Calculated properties

crystal & space group & case & theory & remark & result \\
\hline
CuAl$_{5}$(110) slab & #47 & 11.2 Å thick film & r²SCAN & - & average nearest-neighbour interatomic distance 2.704 Å; film thickness (nucleus to nucleus) 9.284 Å; minimum nearest-neighbour distance 2.608 Å \\
Ge$_{15}$C & #1 & neutral Ge monovacancy (V$_{Ge}$) (site 3 of 15), cell size N$_{atoms}$ = 32 & GFN1-xTB (tight binding) & - & electronic density of states near the Fermi level (within about 0.4 eV) 0.320 states/eV per atom \\
AgAl(100) slab & #129 & 4.3 Å thick film & HSE06 & doubtful & electronic density of states near the Fermi level (within about 0.2 eV) 0.338 states/eV per atom \\
Ti$_{3}$InAl$_{2}$ & #123 & - & LDA & - & computed band gap 0.00 eV \\
Cd$_{6}$SSe$_{5}$(100) slab & #65 & 8.4 Å thick film & GGA-PBEsol & - & specific surface energy 0.34 J/m2 \\
CdZn4SSe4 & I-4m2 & neutral S interstitial, 30-atom cell, from the pure elements & PET-OMat-S (machine-learned potential) & - & E$_{f}$ 1.45 eV \\
Ba8SiGeBr8 & P-1 & - & r2SCANh & - & computed band gap 1.06 eV \\
cubic BaZrO3 & Pm-3m & Cs substituting for Ba, 1 in 8 & GGA-PBEsol & - & ΔE$_{sub}$ 4.72 eV \\
ScTiSi(001) slab & #129 & 21.5 Å thick film & optPBE-vdW & - & electronic density of states near the Fermi level (within about 0.2 eV) 0.840 states/eV per atom \\
LaAgGa2In & F222 & - & r²SCAN & - & V/N 21.9 Å³/atom \\
Co$_{3}$Sn$_{7}$ & #229 & neutral Co monovacancy (V$_{Co}$), supercell of 40 atoms, under cobalt-rich conditions & MACE-MPA-0 (machine-learned potential) & - & E$_{f}$ 0.99 eV \\
ordered InP$_{0.6}$Sb$_{0.4}$ & #5 & - & LDA & doubtful: it includes the strain energy of another functional's geometry & enthalpy of formation -0.14 eV atom⁻¹ \\
CrCuAl$_{2}$ & #123 & Mn replacing Cr (Mn$_{Cr}$), 1 of 8 replaced & PBEsol+DMFT & - & largest local d moment surviving at long times in the paramagnet 2.092 μ_B; maximum instantaneous local moment of a d shell 2.689 μ_B \\
monoclinic ordered In$_{0.25}$Ga$_{0.25}$Al$_{0.5}$N & C2/m, no. 12 & neutral N monovacancy (next to 3 Al, 2 Ga and 1 In), relative to the pure elements, supercell of 32 atoms & r²SCAN & - & E$_{f}$ 3.80 eV \\
Pd$_{7}$ZnSb$_{2}$As$_{2}$ & #12 & In replacing Zn (In$_{Zn}$), 1 of 4 replaced & r²SCAN & - & ΔE$_{sub}$ -0.63 eV \\
Ba2SeTe & Pmmn & (010) surface, 10.2 Å film & LDA & - & E$_{vac}$ − E$_{CBM}$ 2.12 eV \\
InAlAsSb & #156 & neutral In antisite on the Al site (In$_{Al}$), supercell size: 36 atoms, reference: pure elements & optB88-vdW & doubtful: it includes the strain energy of another functional's geometry & E$_{f}$ 0.74 eV \\
BaMg$_{2}$Au(001) slab & #63 & 8.4 Å thick film & r²SCAN & - & average nearest-neighbour interatomic distance 2.908 Å; film thickness (nucleus to nucleus) 7.052 Å; minimum nearest-neighbour distance 2.753 Å \\
LaAgIn$_{5}$ & #123 & neutral La antisite on the Ag site (La$_{Ag}$), supercell size: 28 atoms, reference: pure elements & HSE06 & doubtful: it includes the strain energy of another functional's geometry & E$_{f}$ 1.78 eV \\
BaAu$_{3}$Ga$_{2}$ & #191 & In replacing Au (In$_{Au}$), 1 of 18 replaced & r²SCAN & - & cell length a 6.184 Å; c-axis lattice parameter 3.971 Å; average distance from the dopant site to its 4 nearest neighbors 2.865 Å; per-atom volume change ΔV/V$_{0}$ 0.775 % \\
LiTl$_{2}$TiCl$_{6}$ & - & (10-10) film, thickness t ≈ 12 Å (ordered-cell indices), F substitution at the outermost Cl sites & GGA-PBEsol & - & ionisation energy 3.86 eV \\
Sr$_{3}$ZrFe$_{2}$O$_{9}$ & #164 & neutral Fe monovacancy (V$_{Fe}$), cell size N$_{atoms}$ = 45 & GGA-PBEsol & - & electronic density of states near the Fermi level (within about 0.4 eV) 0.179 states/eV per atom; spin polarization ratio near the Fermi energy -63.96 %; total magnetic moment per cell 14 μ_B; largest on-site spin moment 2.066 μ_B \\
ZrWCoSi$_{2}$ & #119 & neutral Si monovacancy (V$_{Si}$), cell size N$_{atoms}$ = 25 & r²SCAN & - & average nearest-neighbor outward relaxation at the defect site -0.381 Å; displacement d$_{max}$ of the most displaced host atom 1.108 Å \\
Cs$_{2}$CaF$_{4}$ & #139 & - & r2SCAN+SOC & - & computed direct band gap 7.127 eV \\
NbMo$_{2}$(10-10) slab & #164 & 3.9 Å thick film & LDA & - & electron work function 3.79 eV \\
CaY$_{2}$As$_{2}$(101) slab & #127 & 10.5 Å thick film & HLE17 & - & electronic density of states near the Fermi level (within about 0.2 eV) 0.470 states/eV per atom \\
SnSeTe(110) slab & #12 & 3.8 Å thick film & HSE06 & - & computed direct band gap 2.115 eV \\
Ba$_{3}$FeSb$_{2}$O$_{6}$(10-10) slab & #164 & 10.0 Å thick film & GGA-PBEsol & not the ground state & computed band gap 0.00 eV \\
IrNi$_{3}$Se$_{8}$ & #164 & sheet, 2L & rVV10 & - & electron work function 5.39 eV \\
BaSrBi2Cu2S6 & Amm2 & - & optPBE-vdW & - & computed band gap 1.56 eV \\
tetragonal antiperovskite Li$_{2}$HOCl & - & neutral H monovacancy (V$_{H}$), supercell size: 40 atoms, reference: pure elements & LDA & doubtful: it includes the strain energy of another functional's geometry & E$_{f}$ 3.40 eV \\
TaNb4Mn5 & P4/mmm & - & r2SCAN+SOC & - & electronic density of states near the Fermi level (within about 0.2 eV) 0.263 states/eV per atom \\